Simulation summary

LiTlS2 in No. 122; an optimally tuned hybrid (PBE-based, with a spin-orbit correction); offset of the lowest direct gap above the band gap, calculated with the optimally tuned hybrid: 0.00 eV